First-principles data

r2SCAN meta-GGA run on VYB₄ (P6/mmm) finished: closest B–B contact distance = 1.78 Å, closest V–B contact distance = 2.33 Å, closest Y–B contact distance = 2.68 Å
r2SCAN+rVV10 run on C₁₂H₁₄N₂O₃S (P1̄) finished: closest H–N contact distance = 1.02 Å, closest C–H contact distance = 1.08 Å, closest C–N contact distance = 1.32 Å, closest C–C contact distance = 1.38 Å, closest O–S contact distance = 1.43 Å, closest C–O contact distance = 1.46 Å
r2SCAN+rVV10 run on Sb3SBr7 (Cm) finished: closest Sb–S contact distance = 2.54 Å, closest Sb–Br contact distance = 2.59 Å
r2SCAN+rVV10 run on NpCuBr₆ (C2) finished: closest Cu–Br contact distance = 2.39 Å, closest Np–Br contact distance = 2.67 Å
r2SCAN meta-GGA run on VTiRbS₄ (Cm) finished: closest Ti–S contact distance = 2.39 Å, closest V–S contact distance = 2.43 Å, closest Rb–S contact distance = 3.27 Å
r2SCAN+rVV10 run on Cs2ThPo3 (C2/m) finished: closest Th–Po contact distance = 3.24 Å, closest Cs–Po contact distance = 3.68 Å
r2SCAN meta-GGA run on TcSc₃Na₄O₈ (R3̄m) finished: closest Sc–O contact distance = 2.11 Å, closest Tc–O contact distance = 2.13 Å, closest Na–O contact distance = 2.39 Å
r2SCAN meta-GGA run on ZnPt₄La₂Sb₃ (P4̄m2) finished: closest Pt–Sb contact distance = 2.59 Å, closest Pt–Zn contact distance = 2.61 Å, closest La–Pt contact distance = 3.44 Å
r2SCAN meta-GGA run on Ga₄Ti₃ (I4/mmm) finished: closest Ga–Ga contact distance = 2.56 Å, closest Ti–Ga contact distance = 2.68 Å
r2SCAN meta-GGA run on Ru₅ScY₄ (P4/mmm) finished: closest Sc–Ru contact distance = 2.82 Å, closest Y–Ru contact distance = 2.92 Å
r2SCAN+rVV10 run on ZnSr₂SbP (P2₁/m) finished: closest Zn–P contact distance = 2.25 Å, closest Zn–Sb contact distance = 2.66 Å, closest Sr–P contact distance = 2.93 Å
r2SCAN meta-GGA run on Al₂Ca₆Sb (Immm) finished: closest Al–Al contact distance = 2.56 Å, closest Ca–Al contact distance = 3.14 Å, closest Ca–Sb contact distance = 3.27 Å
r2SCAN meta-GGA run on RuLi₂O₄ (P4₁22) finished: closest Ru–O contact distance = 1.80 Å, closest Li–O contact distance = 1.95 Å
r2SCAN+rVV10 run on Cs2Y2Te3Se (P3m1) finished: closest Y–Se contact distance = 2.94 Å, closest Y–Te contact distance = 3.08 Å, closest Cs–Se contact distance = 3.61 Å, closest Cs–Te contact distance = 3.74 Å
r2SCAN meta-GGA run on Al₄GaPd₃La₂ (P4̄m2) finished: closest Pd–Al contact distance = 2.50 Å, closest Ga–Al contact distance = 2.60 Å, closest La–Al contact distance = 3.31 Å
r2SCAN meta-GGA run on ZnCo₅Mn₆ (Cmmm) finished: closest Mn–Co contact distance = 2.45 Å, closest Mn–Zn contact distance = 2.56 Å
r2SCAN meta-GGA run on Al₃U₂C₄ (P6₃/mmc) finished: closest Al–C contact distance = 1.97 Å, closest U–C contact distance = 2.48 Å
r2SCAN meta-GGA run on PtRhRu₄ (C2/m) finished: closest Ru–Ru contact distance = 2.62 Å, closest Ru–Rh contact distance = 2.64 Å, closest Ru–Pt contact distance = 2.67 Å
r2SCAN+rVV10 run on La8Ge3Sb3 (C2) finished: closest La–Ge contact distance = 3.05 Å, closest La–Sb contact distance = 3.20 Å
r2SCAN meta-GGA run on AlRhNiTi (F4̄3m) finished: closest Ni–Al contact distance = 2.59 Å, closest Ti–Ni contact distance = 2.59 Å, closest Ti–Rh contact distance = 2.59 Å
r2SCAN meta-GGA run on Na3AsF6 (P21/c) finished: closest As–F contact distance = 2.04 Å, closest Na–F contact distance = 2.21 Å
r2SCAN+rVV10 run on FrGeAt₃ (R3m) finished: closest Ge–At contact distance = 2.84 Å, closest Fr–At contact distance = 4.27 Å
r2SCAN+rVV10 run on C₁₀H₇F₃N₂O₂ (P2₁) finished: closest C–H contact distance = 1.08 Å, closest C–N contact distance = 1.15 Å, closest O–N contact distance = 1.22 Å, closest C–F contact distance = 1.33 Å, closest C–C contact distance = 1.39 Å
r2SCAN+rVV10 run on Rb3N2F9 (P321) finished: closest N–F contact distance = 1.40 Å, closest Rb–F contact distance = 2.59 Å